According to r2SCAN meta-GGA, a Ga atom (bonded to 4 O; 3.19 Å from the defect) at an O vacancy (charge 0; the missing O was bonded to 1 In, 1 Ga and 1 Zn; nearest metals Ga at 1.8 Å, In at 2.1 Å, Zn at 2.4 Å, Ga at 2.8 Å and Ga at 3.2 Å) in InGaZnO4 with an amorphous structure (remark: not checked against measurements; a learned potential made the glass; it may ionize in a larger cell; with the core hole its sign may differ) has an initial-state Ga 1s binding-energy shift (relative to its element's mean in the defect-free film) of 0.04 eV and an initial-state Ga 1s binding-energy shift (relative to the same atom without the defect) of 0.10 eV.